Simulation summary

- GeSi2 (P3m1), neutral Si-on-Ge antisite (site 2 of 4), 48-atom cell, Ge-rich: DFT-LDA E_form -0.07 eV
- Mn2SeTe (Cm, monoclinic), point defect Vac_{Te}^{0}, 32-site supercell, all Δμ = 0 relative to the elemental phases: GGA-PBE (remark: doubtful: the cell, or its vacuum, may be too small for this result) E_form 2.49 eV